Q: What does DFT (PBEsol) give for the manganese nickel oxide Mn2NiO3 (No. 164) (-2.4% [0001] uniaxial strain)?
A: The density of states within about 0.2 eV of the Fermi level is 1.084 states/eV per atom, the spin polarisation near the Fermi level is -32.76 %, the largest spin moment on one atom is 4.026 μB, the energy relative to the unstrained cell is 7.616 meV/atom and the uniaxial stress, positive in tension is -3.346 GPa.

Task: estimate the DFT (PBE) result for the cerium ruthenium silicide CeRu2Si2 (No. 139) (remark: doubtful).
Answer: density of states within about 0.2 eV of the Fermi level 1.126 states/eV per atom

Q: What does r2SCAN meta-GGA give for the hafnium tin selenide HfSnSe4 (No. 123) (at p = 4 GPa)?
A: The density of states within about 0.2 eV of the Fermi level is 0.496 states/eV per atom.

Task: estimate the DFT (PBEsol) result for CoCu2 intermetallic (No. 225) (remark: doubtful: the average over energy may be far from the value at the Fermi level itself, and can even change the other way).
Answer: density of states within about 0.2 eV of the Fermi level 1.802 states/eV per atom